trisilylamine adsorbed on 4H-SiC(0001), with one OH on each top Si atom (associative (non-dissociative) adsorption at 1.02 nm⁻²) was studied in ωB97M-V//r²SCAN+rVV10 (remark: not checked against measurements; an idealized termination), where its adsorption energy, negative when adsorption is favourable equals -0.55 eV.
Within r²SCAN+rVV10, SF6 adsorbed on Si(100)-(2×1) with one NH2 and one H per dimer, all NH2 on the same side of the row (associative (non-dissociative) adsorption at 0.85 nm⁻²) (remark: not checked against measurements; at best metastable, as a reacted form is lower in r2SCAN+rVV10) is found to have an adsorption energy, negative when adsorption is favourable of -0.23 eV.
Within r²SCAN+rVV10, SiHCl3 on beta-Si3N4 (0001) having 6.0 NH2/nm² plus 6.0 NH/nm² (associative (non-dissociative) adsorption at 0.67 nm⁻²) (remark: not checked against measurements) is found to have an adsorption energy, negative when adsorption is favourable of -0.63 eV.
Within ωB97M-V//r²SCAN+rVV10, InMe3 adsorbed on bare α-Al2O3(0001) (associative (non-dissociative) adsorption at 0.73 nm⁻²) (remark: not checked against measurements; at best metastable, as a reacted form is lower in r2SCAN+rVV10) is found to have an adsorption energy, negative when adsorption is favourable of -1.05 eV.
Within HSE06-D3//r²SCAN+rVV10, acetone adsorbed on amorphous SiO2 with 4.1 OH per nm² (coverage 0.69 per nm², intact) (remark: the same calculation in r2SCAN+rVV10 missed its lab check; one small patch, and a learned potential made the glass; the surface is metastable, as it has a lower form; at best metastable, as a reacted form is lower in r2SCAN+rVV10) is found to have an adsorption energy, negative when adsorption is favourable of -1.21 eV.
Within rev-vdW-DF2, H2O coadsorbed with EtCp on Ru(0001) (EtCp preadsorbed at 1.9 nm⁻²) (slab cell with a surface area of 1.59 nm²) (remark: this method missed its lab check on clean surfaces) is found to have a surface binding energy of the adsorbate, Eb (negative if bound) of -0.48 eV.
the SiHF3 adsorbate on Mo(110) was studied in r²SCAN+rVV10//rev-vdW-DF2 (remark: the same calculation in rev-vdW-DF2 missed its lab check; some starts fell apart, so it may be short-lived), where its surface binding energy of the adsorbate, Eb (negative if bound) equals -0.34 eV and its formation energy w.r.t. HF(g) + SiH4(g) + H2(g) equals -4.49 eV.
Within RPA+rSE@PBEsol//r²SCAN+rVV10, EtOH adsorbed on bare monoclinic ZrO2(-111) (coverage 0.75 per nm², intact) (remark: not checked against measurements) is found to have an adsorption energy, negative when adsorption is favourable of -1.48 eV.
MeOH adsorbed on hydroxylated bixbyite Y2O3(111), with 3.1 bridging OH per nm² (coverage 0.52 per nm², intact) was studied in RPBE-D3//r²SCAN+rVV10 (remark: not checked against measurements; a bond of the surface opens), where its adsorption energy, negative when adsorption is favourable equals -0.98 eV.
Within rev-vdW-DF2, CH3CH2CH3 adsorbed on Si-terminated hexagonal MoSi2(10-11) (remark: this method missed its lab check) is found to have a surface binding energy of the adsorbate, Eb (negative if bound) of -0.33 eV and a ΔE_form (ref. CH4(g) and H2(g)) of 1.00 eV.
Within ωB97M-V//r²SCAN+rVV10, Si2Cl6 adsorbed on the hydroxylated monoclinic HfO2 (-111) surface (2.3 terminal OH/nm² and 2.3 bridging OH/nm²) (associative (non-dissociative) adsorption at 0.76 nm⁻²) (remark: not checked against measurements; partly dissociated, with a bond stretched by over 18%; at best metastable, as a reacted form is lower in r2SCAN+rVV10) is found to have an adsorption energy, negative when adsorption is favourable of -2.09 eV.
Within rev-vdW-DF2, CH2 adsorbed on bare C54-TiSi2(001) (coverage 0.64 per nm², intact) (remark: not checked against measurements; the thin slab distorts; the surface is metastable, as it has a lower form) is found to have an adsorption energy, negative when adsorption is favourable of -4.66 eV.
Within ωB97M-V//r²SCAN+rVV10, CF3COOH on bare TiO2 anatase (101) (associative (non-dissociative) adsorption at 0.86 nm⁻²) (remark: not checked against measurements) is found to have an adsorption energy, negative when adsorption is favourable of -1.26 eV.
GaMe3 adsorbed on Si0.5Ge0.5(100)-(2×1), with one H on each dimer atom (associative (non-dissociative) adsorption at 0.82 nm⁻²) was studied in RPA@PBEsol//r²SCAN+rVV10 (remark: not checked against measurements; one random arrangement of the alloy; at best metastable, as a reacted form is lower in r2SCAN+rVV10), where its adsorption energy, negative when adsorption is favourable equals -0.38 eV.
dicobalt hexacarbonyl tert-butylacetylene adsorbed on fluorinated β-Ga2O3(010), with 2.9 terminal F and 8.7 bridging F per nm² (coverage 0.73 per nm², intact) was studied in RPBE-D3//r²SCAN+rVV10 (remark: not checked against measurements; the surface is metastable, as it has a lower form), where its adsorption energy, negative when adsorption is favourable equals -0.67 eV.
Within RPBE-D3//r²SCAN+rVV10, N2O adsorbed at the hydroxylated (111) facet of bixbyite-structured In2O3 bearing 3.4 bridging OH groups per nm² (associative (non-dissociative) adsorption at 0.56 nm⁻²) (remark: not checked against measurements) is found to have an adsorption energy, negative when adsorption is favourable of -0.27 eV.
HCl adsorbed on Ge(100)-(2×1) with one OH and one H per dimer, all OH on the same side of the row (associative (non-dissociative) adsorption at 0.78 nm⁻²) was studied in RPBE-D3//r²SCAN+rVV10 (remark: not checked against measurements; at best metastable, as a reacted form is lower in r2SCAN+rVV10), where its adsorption energy, negative when adsorption is favourable equals -0.32 eV.
Within optB88-vdW//rev-vdW-DF2, cyclo[C(CHCH3)CHCHCHCH] adsorbed on Al/Co-terminated CoAl(110) (remark: the same calculation in rev-vdW-DF2 missed its lab check) is found to have a surface binding energy of the adsorbate, Eb (negative if bound) of -2.23 eV and a ΔE_form (ref. CH4(g) and H2(g)) of 5.98 eV.
Within HSE06-D3//r²SCAN+rVV10, clean amorphous InGaZnO4 with adsorbed BF3 (associative (non-dissociative) adsorption at 0.86 nm⁻²) (remark: not checked against measurements; one small patch, and a learned potential made the glass) is found to have an adsorption energy, negative when adsorption is favourable of -1.80 eV.
WOCl4 adsorbed on bare TiN(100) (coverage 0.86 per nm², intact) was studied in rev-vdW-DF2 (remark: the same calculation in r2SCAN+rVV10 missed its lab check), where its adsorption energy, negative when adsorption is favourable equals -4.44 eV.
Rh(acac)(cod) adsorbed on Rh(111) precovered with 0.6 acac per nm² (1.57 nm² cell, acac: acetylacetonate, cod: 1,5-cyclooctadiene) was studied in RPBE//rev-vdW-DF2 (remark: the same calculation in rev-vdW-DF2 missed its lab check on clean surfaces), where its surface binding energy of the adsorbate, Eb (negative if bound) equals 0.68 eV and its coverage-induced change in adsorption energy from the clean surface (positive if weaker) equals 0.18 eV.
adsorbed CH4 on the Si-terminated (011) facet of PtSi (axes chosen so that b < a < c) was studied in rev-vdW-DF2 (remark: this method missed its lab check), where its surface binding energy of the adsorbate, Eb (negative if bound) equals -0.14 eV.
Si2Cl6 adsorbed on the CH3O-precovered Si-terminated NbSi2(10-12) surface (3.9 CH3O/nm²) (slab cell with a surface area of 1.53 nm²) was studied in rev-vdW-DF2 (remark: this method missed its lab check on clean surfaces; the surface itself rearranges; the layer rearranges into a higher form than its reference, and a lower one may exist; an adsorbed state may be short-lived), where its surface binding energy of the adsorbate, Eb (negative if bound) equals -0.77 eV.
Within HSE06-D3//r²SCAN+rVV10, Pt(MeCp)Me3 adsorbed on hydroxylated wurtzite ZnO(10-10), with 3.0 terminal OH, 3.0 bridging OH and 3.0 H2O per nm² (associative (non-dissociative) adsorption at 0.75 nm⁻²) (remark: not checked against measurements) is found to have an adsorption energy, negative when adsorption is favourable of -0.73 eV.